## zircon-type hafnium orthosilicate, H interstitial, in the q = +1 charge state
r2SCAN results
remark: such values missed their lab check
initial-state O 1s binding-energy shift from the perfect crystal (one atom 2.9 Å from the defect's centre, the higher in value of 2 sorts there): 0.58 eV
initial-state O 1s binding-energy shift from the perfect crystal (one atom 3.3 Å from the defect's centre): 0.31 eV
initial-state O 1s binding-energy shift from the perfect crystal (one atom 3.4 Å from the defect's centre): 0.50 eV
initial-state O 1s binding-energy shift from the perfect crystal (one atom 4.3 Å from the defect's centre): 0.51 eV

## bixbyite In2O3 [Ia-3], vacancy of In next to a vacancy of O, charge -1, on the In site with 6 O at 2.13 to 2.23 Å
r2SCAN results
remark: such values missed their lab check
initial-state O 1s binding-energy shift from the perfect crystal (one atom 2.4 Å from the defect's centre, the lower in value of 2 sorts there): -1.21 eV
initial-state O 1s binding-energy shift from the perfect crystal (one atom 2.4 Å from the defect's centre, the higher in value of 2 sorts there): -0.86 eV
initial-state O 1s binding-energy shift from the perfect crystal (one atom 2.8 Å from the defect's centre): -1.29 eV
initial-state O 1s binding-energy shift from the perfect crystal (one atom 3.0 Å from the defect's centre): -1.34 eV
initial-state O 1s binding-energy shift from the perfect crystal (one atom 3.3 Å from the defect's centre): 0.34 eV
initial-state O 1s binding-energy shift from the perfect crystal (one atom 3.5 Å from the defect's centre, the lower in value of 2 sorts there): -1.37 eV

## α-quartz SiO2 [P3221], S on O's site next to interstitial O, charge 0
r2SCAN results
remark: such values missed their lab check
initial-state O 1s binding-energy shift from the perfect crystal (one atom 3.1 Å from the defect's centre, the higher in value of 2 sorts there): 0.16 eV
initial-state O 1s binding-energy shift from the perfect crystal (mean over 2 atoms 3.2 Å from the defect's centre): 0.01 eV
initial-state O 1s binding-energy shift from the perfect crystal (one atom 3.5 Å from the defect's centre): 0.17 eV
initial-state O 1s binding-energy shift from the perfect crystal (one atom 3.8 Å from the defect's centre, the lower in value of 2 sorts there): -0.15 eV
initial-state O 1s binding-energy shift from the perfect crystal (one atom 3.8 Å from the defect's centre, the higher in value of 2 sorts there): 0.14 eV

## monoclinic hafnia, defect pair of a H interstitial and Zr substituting for Hf, in the q = -1 charge state
r2SCAN results
remark: such values missed their lab check
initial-state O 1s binding-energy shift from the perfect crystal (one atom 1.9 Å from the defect's centre, the lower in value of 2 sorts there): -0.38 eV
initial-state O 1s binding-energy shift from the perfect crystal (one atom 1.9 Å from the defect's centre, the higher in value of 2 sorts there): -0.13 eV
initial-state O 1s binding-energy shift from the perfect crystal (one atom 2.0 Å from the defect's centre): -0.51 eV
initial-state O 1s binding-energy shift from the perfect crystal (one atom 2.3 Å from the defect's centre): -0.11 eV
initial-state O 1s binding-energy shift from the perfect crystal (one atom 2.8 Å from the defect's centre): -0.27 eV
initial-state O 1s binding-energy shift from the perfect crystal (one atom 3.0 Å from the defect's centre, the lower in value of 2 sorts there): -0.33 eV

## rutile (titania), Zn substituting for Ti, in the q = -2 charge state
r2SCAN results
remark: such values missed their lab check
initial-state O 1s binding-energy shift from the perfect crystal (mean over 2 atoms 2.0 Å from the defect's centre): 0.00 eV
initial-state O 1s binding-energy shift from the perfect crystal (mean over 4 atoms 2.1 Å from the defect's centre): -0.18 eV
initial-state O 1s binding-energy shift from the perfect crystal (mean over 4 atoms 3.5 Å from the defect's centre): 0.01 eV

## sapphire (aluminum oxide), defect pair of a H interstitial and a missing O atom, in the q = -3 charge state
r2SCAN results
remark: such values missed their lab check
initial-state O 1s binding-energy shift from the perfect crystal (one atom 2.5 Å from the defect's centre, the lower in value of 2 sorts there): -1.84 eV
initial-state O 1s binding-energy shift from the perfect crystal (one atom 2.5 Å from the defect's centre, the higher in value of 2 sorts there): -1.10 eV
initial-state O 1s binding-energy shift from the perfect crystal (one atom 2.6 Å from the defect's centre, the lower in value of 2 sorts there): -1.39 eV
initial-state O 1s binding-energy shift from the perfect crystal (one atom 2.6 Å from the defect's centre, the higher in value of 2 sorts there): -1.02 eV
initial-state O 1s binding-energy shift from the perfect crystal (one atom 2.7 Å from the defect's centre, the lower in value of 2 sorts there): -1.16 eV
initial-state O 1s binding-energy shift from the perfect crystal (mean over 2 atoms 2.7 Å from the defect's centre, the higher in value of 2 sorts there): -1.00 eV

## monoclinic zirconium dioxide [No. 14], defect pair of a missing O atom and Mg substituting for Zr, O site (3 × Zr, 2.05–2.16 Å), q = 0
r2SCAN results
remark: such values missed their lab check
initial-state O 1s binding-energy shift from the perfect crystal (one atom 5.2 Å from the defect's centre): 0.39 eV

## IGZO [No. 10], defect pair of a missing Zn atom and a Ga-on-Zn antisite, -1 charge state, Ga and Zn arranged in ordered rows
r2SCAN results
remark: such values missed their lab check
initial-state O 1s binding-energy shift from the perfect crystal (mean over 2 atoms 4.3 Å from the defect's centre): -0.55 eV

## HfZrO4 [Pc], Si on Hf's site next to Si on Hf's site, polar orthorhombic phase, Hf and Zr in alternate (001) planes, charge 0
r2SCAN results
remark: such values missed their lab check
initial-state O 1s binding-energy shift from the perfect crystal (one atom 2.7 Å from the defect's centre, the highest in value of 3 sorts there): 0.33 eV
initial-state O 1s binding-energy shift from the perfect crystal (one atom 2.9 Å from the defect's centre): -0.16 eV
initial-state O 1s binding-energy shift from the perfect crystal (one atom 3.2 Å from the defect's centre): 0.09 eV
initial-state O 1s binding-energy shift from the perfect crystal (one atom 3.5 Å from the defect's centre): -0.01 eV
initial-state O 1s binding-energy shift from the perfect crystal (one atom 3.6 Å from the defect's centre): 0.18 eV
initial-state O 1s binding-energy shift from the perfect crystal (one atom 3.7 Å from the defect's centre, the lower in value of 2 sorts there): -0.76 eV

## beta-gallium(III) oxide, defect pair of F substituting for O and C substituting for O, O site (4 × Ga, 1.87–2.07 Å) + O site (3 × Ga, 1.84–1.94 Å), q = -1
r2SCAN results
remark: such values missed their lab check
initial-state O 1s binding-energy shift from the perfect crystal (mean over 2 atoms 2.6 Å from the defect's centre): -1.05 eV
initial-state O 1s binding-energy shift from the perfect crystal (mean over 2 atoms 2.7 Å from the defect's centre): -0.55 eV
initial-state O 1s binding-energy shift from the perfect crystal (mean over 2 atoms 3.7 Å from the defect's centre): -0.02 eV
initial-state O 1s binding-energy shift from the perfect crystal (mean over 2 atoms 3.8 Å from the defect's centre): -0.29 eV
initial-state O 1s binding-energy shift from the perfect crystal (mean over 2 atoms 3.9 Å from the defect's centre): -0.58 eV
initial-state O 1s binding-energy shift from the perfect crystal (one atom 4.3 Å from the defect's centre): -0.08 eV

## tetragonal germania, defect pair of F substituting for O and As substituting for Ge, in the q = 0 charge state
r2SCAN results
remark: such values missed their lab check
initial-state O 1s binding-energy shift from the perfect crystal (mean over 2 atoms 2.9 Å from the defect's centre): 0.02 eV
initial-state O 1s binding-energy shift from the perfect crystal (one atom 3.0 Å from the defect's centre): 0.36 eV
initial-state O 1s binding-energy shift from the perfect crystal (mean over 2 atoms 3.4 Å from the defect's centre): 0.05 eV
initial-state O 1s binding-energy shift from the perfect crystal (one atom 3.5 Å from the defect's centre): -0.01 eV
initial-state O 1s binding-energy shift from the perfect crystal (one atom 4.4 Å from the defect's centre): 0.34 eV

## wurtzite zinc(II) oxide, defect pair of Na substituting for Zn and Al substituting for Zn, in the q = 0 charge state
r2SCAN results
remark: such values missed their lab check
initial-state O 1s binding-energy shift from the perfect crystal (one atom 3.6 Å from the defect's centre, the higher in value of 2 sorts there): 0.03 eV